Task: estimate the PBE result for GeO2 (germanium dioxide) in No. 15.
Answer: minimum pair distance r_min around Ge sites 1.737 angstrom